First-principles data

- Na2UI6 in R-3, No. 148: r2SCAN+rVV10 electron effective mass 25.00 m_e
- AuNb2Se4 in P3m1: r2SCAN+rVV10 calculated electronic band gap E_g with SOC included 0.00 eV
- Ba3Sc2HfO9 in P-3m1: r²SCAN DOS(E_F) 0.48 per eV per atom
- Zr4VRu5 in P4/mmm: r²SCAN mean Bader atomic volume of zirconium 12.8 Å³, mean Bader atomic volume of vanadium 10.5 Å³, mean Bader atomic volume of ruthenium 20.8 Å³
- ordered NiGa0.75Al0.25 in P4/mmm, No. 123: r²SCAN volume per atom 11.9 Å^3/atom
- NiPd5Au2 in Pbam: r²SCAN per-atom electron population of the occupied Ni(3d) states 8.6, Ni 3d-band center vs. E_F (occupied states) -2.36 eV, per-atom electron population of the occupied Pd(4d) states 9.4, Pd 4d-band center vs. E_F (occupied states) -2.33 eV, per-atom electron population of the occupied Au(5d) states 9.7, Au 5d-band center vs. E_F (occupied states) -4.17 eV
- La2PdPtSn4 in Amm2, No. 38: r²SCAN per-atom electron population of the occupied La(5d) states 2.1, La 5d-band center vs. E_F (occupied states) -2.23 eV, per-atom electron population of the occupied La(4f) states 0.2, La 4f-band center vs. E_F (occupied states) -1.55 eV, per-atom electron population of the occupied Pd(4d) states 9.3, Pd 4d-band center vs. E_F (occupied states) -3.66 eV
- Cs3CrS3 in Cmce: r2SCAN+rVV10 magnetic moment per atom 0.43 μB/atom
- disodium diselenide in P-62m, No. 189: r2SCAN+rVV10 volume per atom 25.4 Å^3/atom
- La2Ni5Cu12 in R-3m: r²SCAN lanthanum electric field gradient (V_zz) 1.87 ×10²¹ V/m², quadrupole asymmetry parameter for lanthanum 0.00, absolute value of the nuclear quadrupole coupling constant of lanthanum 9.32 MHz, highest pure quadrupole resonance frequency of lanthanum 2.00 MHz
- SrCu2Zn2 in I4/mmm, No. 139: r²SCAN CIE 1976 lightness 91, colour parameter a* -3, color parameter b* 10, C*_ab 10
- WMoCo in Fddd: r²SCAN 450 nm reflectance 57 %, 550 nm reflectance 60 %, 633 nm reflectance 61 %, 650 nm reflectance 61 %
- SrCeS3 in Pnma, No. 62: r²SCAN m*_h,a 1.0 m_e, hole effective mass along the b axis 1.6 m_e, c-axis hole mass m_h,c 2.1 m_e
- Ba3Ga2Ge4 in C2/m, No. 12: r²SCAN ε_2^inter(0.5 eV) 28, ε_2^inter(0.75 eV) 13, ε_2^inter(1 eV) 8.5, ε_2^inter(1.25 eV) 8.6, ε_2^inter(1.5 eV) 9.2, ε_2^inter(2 eV) 12
- W3Co3N in Fd-3m, No. 227: r²SCAN calculated electronic band gap E_g with SOC included 0.00 eV
- Ca4(CN2)N2 in Pnma, No. 62: r²SCAN average net Bader charge per Ca atom 1.44 e, average net Bader charge per C atom 1.60 e, average net Bader charge per N atom -1.83 e